Calculated properties

crystal	symmetry	system	functional	remark	result
oxidative addition reaction RuH$_2$(PF$_3$)$_3$ + CH$_3$CH$_2$I → RuH$_2$(C$_2$H$_5$)I(PF$_3$)$_3$ in the gas phase	-	-	transition-state theory with Eckart tunneling on ωB97M-V//ωB97X-D3(BJ)	this method missed its lab check on rates; may be far slower at low pressure; backside and radical paths weren't searched	log10(k$_∞$/k$_{coll}$) at 100 °C -17.0; log10(k$_∞$/k$_{coll}$) at 200 °C -14.9; log10(k$_∞$/k$_{coll}$) at 300 °C -13.5; log10(k$_∞$/k$_{coll}$) at 400 °C -12.4
diamond-cubic Ge	Fd$\bar{3}$m	defect pair of a substitutional bismuth impurity and a substitutional sulfur impurity (BiGe–SGe), at the measured lattice, charge -1, Cs symmetry, local vibrational mode: the 2nd highest of 2	r²SCAN	less sure, as it changed much with one k-point	harmonic vibrational wavenumber 302 cm^-1; harmonic wavenumber ω for the ³⁴S-labeled defect (³⁴S replacing its own ³²S) 301 cm^-1
Pt	Fm$\bar{3}$m	step along [011] on the (100) surface, unreconstructed, one layer high, from the vicinal (5 -1 1) surface with terraces 6.9 Å wide, for the Pt atom with 8 neighbours within 3.32 Å	GGA-PBEsol	-	atomic shift from the bulk-truncated position perpendicular to the vicinal plane (positive toward the vacuum) -0.05 Å; average bond length change relative to bulk -1.3 %; centroid of the occupied d-projected DOS with respect to E$_F$ -2.70 eV
amorphous 1:1:4 indium-gallium-zinc oxide	-	In atom (bonded to 4 O; 3.53 Å from the defect) at an O vacancy holding one H (charge +1; as H on metal; the missing O was bonded to 1 In, 1 Ga and 2 Zn; nearest metals Ga at 1.8 Å, Zn at 2.0 Å, In at 2.5 Å, Zn at 2.6 Å and Ga at 3.2 Å)	HSE06 on r2SCAN geometries	such values missed their lab check, which had only other elements; a learned potential made the glass; the sign means little, as η is near 1	¹¹⁵In quadrupolar coupling constant C_Q -207 MHz
CTa$_2$	P$\bar{3}$m1	indium diffusing by the vacancy mechanism, on Ta's site, paired with a vacancy of Ta	r²SCAN	this method missed its lab check	extrinsic diffusion activation energy (fixed vacancy concentration) 3.05 eV
O vacancy near the interface of Hf$_{0.5}$Zr$_{0.5}$O$_2$ on SiO$_2$ on Si(001)	-	1.0 Å into the amorphous SiO2 from interface 4, the lower (001) face of Si against SiO2, at a site bonded to 2 Si	HSE	one site in one model	net spin moment of the cell at charge +2 0.00 Bohr magnetons; shortest Si-Si distance across the vacancy in charge state +2 3.24 Å
GeS$_2$ in the amorphous state	-	reaction Ge-S + HBr → Ge-Br + H-S of one molecule with one Ge-S bond, at one 2.22 Å bond picked as typical, with the attacked Ge bonded to 4 S, and the leaving S to 2 Ge at an angle of 106° to the bond	PBE0-D3(BJ) on r2SCAN+rVV10 geometries	the same calculation in r2SCAN+rVV10 missed its lab check on reaction energies; a learned potential made the glass	ΔE$_r$ with respect to the isolated gas molecule and the empty glass host (exothermic if < 0) 0.02 eV
NH$_2$/NH-terminated β-Si$_3$N$_4$(0001) (6.0 NH$_2$ nm⁻², 6.0 NH nm⁻²)	-	reaction N-H* + Mn(iPr-amd)2 → N-Mn(iPr-amd)* + HiPr-amd (first ligand exchange; iPr-amd = N,N'-diisopropylacetamidinato), 1.50 nm² cell	RPBE//r2SCAN+rVV10	not checked against measurements	adsorption energy before reaction, E(adsorbed) − E(separated) 1.51 eV; energy of the separated products relative to the separated reactants 0.94 eV; reaction energy ΔE, separated reactants → separated products, at the most favorable site found 1.16 eV; reaction energy from separated reactants to adsorbed products, before desorption 2.16 eV; desorption energy E$_{des}$ (gaseous product) -1.22 eV
carbon on the oxygen site with added fluorine near the interface of a-Al$_2$O$_3$ on a-InGaZnO$_4$	-	1.2 Å into the amorphous InGaZnO4 from interface 1	HISS	one site in one model; one charge is only metastable; the glass itself may hold the carrier; a nearby site is lower; a lower state of another sort isn't counted; includes a wider rearrangement of the stack; its depth differs with its charge; the same calculation in HSE06 missed its lab check	trap energy E$_T$ − E$_V$ for the +3/-1 transition, with respect to the a-InGaZnO$_4$ valence band 3.71 eV
the reaction NO* → N* + O* on Al-terminated NiAl(100)	-	-	harmonic transition-state theory on optB88-vdW//rev-vdW-DF2	the same calculation in rev-vdW-DF2 missed its lab check on barriers	log10 k$_f$(200 °C) in s⁻¹ 13.0; log10 k$_f$(300 °C) in s⁻¹ 13.1; log10 k$_f$(400 °C) in s⁻¹ 13.1; log10(k$_{rev}$/s⁻¹) at 300 °C, per site at unit coverages -11.5
amorphous In-Ga-Zn oxide (In:Ga:Zn = 2:1:2)	-	O atom (bonded to 1 In and 2 Zn; 3.79 Å from the defect) at an O vacancy with one H 3.5 Å away (charge -1; as H on metal; the missing O was bonded to 1 In, 1 Ga and 1 Zn; the metals nearest to the vacant site are Zn at 1.7 Å, In at 1.9 Å, In at 2.4 Å, Zn at 3.3 Å and In at 3.4 Å)	HSE06 on r2SCAN geometries	such values missed their lab check; a learned potential made the glass; it may ionize in a larger cell; metals trap two of the electrons, and in HSE06 such forms are almost never as stable as charge +1	¹⁷O C_Q 6.19 MHz
ionizing collision of an electron with a free MoCl$_5$(NH$_2$) molecule producing MoCl$_4$(NH$_2$) + Cl⁺ + 2e	-	-	CCSD(T)//ωB97X-D3(BJ)	not checked against measurements; some of this molecule's thresholds have a large triples correction	thermochemical onset at 0 K 14.12 eV
single adatom of Zr at a step of type A (square microfacet) on Ti(0001)	-	-	transition-state theory on RPBE with PBEsol's prefactor	the same calculation in r2SCAN+rVV10 missed its lab check on barriers	edge-diffusion jump rate per path along the base of the step at 25 °C 390000 s⁻¹; edge-diffusion jump rate per path along the base of the step at 100 °C 8.9e+06 s⁻¹; edge-diffusion jump rate per path along the base of the step at 250 °C 3.2e+08 s⁻¹; edge-diffusion jump rate per path along the base of the step at 400 °C 2.3e+09 s⁻¹
the reaction Si3H8* → SiH3SiH2* + SiH3* on Co/Si-terminated CoSi(100) precovered with 1.9 (Cp) per nm²	-	1.56 nm² cell	harmonic transition-state theory on r2SCAN+rVV10//rev-vdW-DF2	the same calculation in rev-vdW-DF2 missed its lab check on clean surfaces' barriers; an adsorbate has partly split; an adsorbed state may be short-lived; it may split as it lands; the slab's lower magnetic state isn't used	log10 k$_f$(200 °C) in s⁻¹ 7.9; log10 k$_f$(300 °C) in s⁻¹ 8.8; log10 k$_f$(400 °C) in s⁻¹ 9.4
gaseous HfCpMe2	-	name: (cyclopentadienyl)dimethylhafnium	G0W0@ωB97X-D3(BJ)//ωB97X-D3(BJ)	not checked against measurements	ionization energy of occupied level 7, counted from the highest, degenerate levels grouped 13.4 eV; ionization energy of occupied level 8, counted from the highest, degenerate levels grouped 13.7 eV; ionization energy of occupied level 9, counted from the highest, degenerate levels grouped 14.0 eV; ionization energy of occupied level 10, counted from the highest, degenerate levels grouped 17.8 eV; ionization energy of occupied level 11, counted from the highest, degenerate levels grouped 18.2 eV; ionization energy of occupied level 12, counted from the highest, degenerate levels grouped 21.0 eV
amorphous In-Zn oxide (In:Zn = 1:3)	-	O atom (bonded to 1 In and 3 Zn; 3.06 Å from the defect) at an O vacancy with one H 4.1 Å away (charge -1; as H on metal; the missing O was bonded to 1 In and 3 Zn; the metals nearest to the vacant site are In at 1.4 Å, Zn at 1.8 Å, Zn at 2.1 Å, Zn at 2.7 Å and Zn at 3.3 Å)	LAK on r2SCAN geometries	such values missed their lab check; a learned potential made the glass; it may ionize in a larger cell; metals trap two of the electrons, and in HSE06 such forms are almost never as stable as charge +1	¹⁷O C_Q -1.41 MHz
Rh(CO) adsorbed on Rh(100)	-	-	rev-vdW-DF2	this method missed its lab check	energy of formation from Rh(s), CH$_4$(g), H$_2$O(g) and H$_2$(g) 1.58 eV
bond-breaking step CH$_3$OH* → CH$_3$* + OH* on Ru(10$\bar{1}$5) with a pre-adsorbed PhEt layer of 1.8 nm⁻²	-	1.69 nm² cell, PhEt: ethylbenzene	r2SCAN+rVV10//rev-vdW-DF2	the same calculation in rev-vdW-DF2 missed its lab check on clean surfaces' barriers; the clean surface was searched harder than the layer; only an estimate, as no saddle converged; the clean surface's cell may differ in width	ΔE$_{TS}$ relative to the clean surface (gas-phase reference for both) 0.82 eV
second intermediate in the aqueous cleavage of the Si-Si bond of Si(GeH3)2(OH)-SiH3 (a cluster model of SiGe) by HF2⁻	-	3 further explicit waters, etchant at 1 mol/L, associative path; at this point: with the bond broken and a new group on the center	ωB97M-V/SMD//B3LYP-D4	-	IAO-derived partial atomic charge on the Si being displaced -0.26 e
amorphous SiO$_2$ bearing OH, reconstructed and then loaded with 4.1 HF per square nanometre	-	recoil ejection of H2O from the surface, kick along the outward normal to the group H2O as a whole, which has no covalent bonds to the surface and whose H is outermost, 1.45 nm² cell at 0 K, one trajectory after a recoil of 1.048 eV	r2SCAN molecular dynamics	may be off, as the trajectory didn't conserve energy well; a learned potential made the glass	peak force opposing H$_2$O ejection 0.36 eV/Å; Δz of H$_2$O at F$_{max}$ 0.72 Å; ejection angle from the surface normal as the H$_2$O clears the surface 28 °; lateral kinetic energy of H$_2$O as it clears the surface 0.08 eV; kinetic part of the H$_2$O rovibrational energy at escape 0.00 eV; slab kinetic energy as H$_2$O clears the surface 0.08 eV
aqueous deprotonation with ligand loss [Co(C$_4$H$_4$O$_6$)(H$_2$O)$_4$]⁺ → [Co(C$_4$H$_3$O$_6$)(H$_2$O)$_3$] + H$_2$O + H⁺	-	ligand, in any protonation state: L-tartrate	r2SCAN-D4/SMD//B3LYP-D4 with 12 explicit outer waters	the same calculation in ωB97M-V/SMD missed its lab check; the method's mean absolute error on like measurements is 2.6 log units	acid dissociation exponent at 25 °C 0.7
gas-phase abstraction Rh(MeCp)(chd) + O → Rh(cyclo[C(CH2)CHCHCHCH])(chd) + OH	-	chd: 1,3-cyclohexadiene	PBE0-D3(BJ)//ωB97X-D3(BJ)	the same calculation in ωB97M-V missed its lab check on transition metals' reaction enthalpies	enthalpy of reaction at 298 K -55.2 kJ mol⁻¹
CW	P$\bar{6}$m2	interstitial sulfur diffusion, at rest S takes a site of C and pushes that atom out	r²SCAN	not checked against measurements; the small cell strains the saddle, raising its energy; a lower path may have been missed	migration barrier for 3D diffusion without ZPE correction 5.10 eV; E$_m$ (3D diffusion, with ZPE) 5.10 eV
amorphous ternary oxide containing indium and zinc in a mole ratio of 1 to 5	-	In atom (bonded to 6 O; to 5 O without the defect; 2.88 Å from the defect) at an O vacancy (charge +2; the missing O was bonded to 4 Zn; nearest metals Zn at 2.2 Å, Zn at 2.2 Å, Zn at 2.3 Å, Zn at 2.6 Å and In at 2.9 Å)	LAK on r2SCAN geometries	such values missed their lab check, which had only other elements; a learned potential made the glass	¹¹⁵In quadrupolar coupling constant C_Q -271 MHz
solid Cr(CH2tBu)4 (CH2tBu has SMILES CC(C)(C)[CH2-])	-	molecular crystal, space group Pbca, 8 formula units per primitive cell, an ordered model of a disordered crystal	rev-vdW-DF2	this method missed its lab check on differences between like compounds; this functional's sublimation energies depend on the pseudopotentials	E$_{sub}$ (no ZPE or thermal corrections) 112.0 kJ mol⁻¹; sublimation enthalpy at 298 K, estimated as the static lattice energy magnitude minus 2RT 107.1 kJ mol⁻¹; cohesive energy of the crystal relative to unrelaxed molecules 117.4 kJ mol⁻¹; ΔE$_{relax}$ (isolated molecule, crystal geometry → optimized geometry) -5.4 kJ mol⁻¹
ordered Hf$_{0.5}$Zr$_{0.5}$O$_2$	Cmmm	gadolinium at the zirconium position (GdZr)	DD-RSH-CAM	a charge may not be stable; the carriers may be the host's own; this method missed its lab check; 4f levels left out	(+/0) thermodynamic transition level above the valence band edge 1.09 eV
gaseous CoCp(NH3)	-	name: ammine(cyclopentadienyl)cobalt	G0W0@ωB97X-D3(BJ)//ωB97X-D3(BJ)	not checked against measurements	ionization energy of occupied level 19, counted from the highest, degenerate levels grouped 29.4 eV
NTa	Fm$\bar{3}$m	free-standing 0.88 nm thick (100) film, 4 atomic layers, 300 K, current along [011]	r²SCAN	not checked against measurements	ballistic conductance per unit width 16.9 G₀/nm; ballistic conductance per unit cross-sectional area 1.49 ×10¹⁵ S/m²; specific ballistic conductance (G/A) divided by its bulk value 0.906; conductivity normalised by its bulk value at the same constant τ 0.804
F$_2$ on Si(111) whose top Si atoms each carry one Cl	-	coverage 0.87 per nm², reacted: split into 2 × F (on Si), 1 F-F bond opened	ωB97M-V//r2SCAN+rVV10	not checked against measurements; other products may be lower	adsorption energy with surface reaction, referenced to the gas-phase molecule (exothermic negative) -6.30 eV
amorphous ternary oxide containing indium and gallium in a mole ratio of 1 to 1	-	O atom (bonded to 1 In and 2 Ga at 1.87 to 2.25 Å), defect-free, quenched sample 6	HSE06 on r2SCAN geometries	such values missed their lab check; a learned potential made the glass; the sign means little, as η is near 1	¹⁷O C_Q 3.50 MHz
Zn and Zr co-doped wurtzite Al$_{0.75}$Sc$_{0.25}$N (4.17% and 4.17% of cation sites, respectively)	-	stress-free, one quasi-random Al32Sc12Zr2Zn2N48 cell, lowest unconstrained path found for polarization reversal in 48 formula units	r2SCAN+rVV10	not checked against measurements	energy barrier for polarization reversal 68.6 meV per formula unit
hydroxylated bixbyite In$_2$O$_3$(111) surface with 3.4 bridging OH groups per nm²	-	N atom (in C12H33HfN4; bonded to 2 C and Hf; N-C 1.47 Å, N-Hf 2.11 Å) of reacted Hf(NEtMe)4 (turned into C12H33HfN4 (with H from the slab, on O)), coverage 0.56 per nm²	r2SCAN on r2SCAN+rVV10 geometries	other products may be lower	ground-state Bader charge of N -1.29 e; Q$_{Bader}$ of N (final state, incl. core-hole charge) -1.21 e; increase in the adsorbate's Bader electron population with the core hole (an overestimate of the charge transfer) 0.19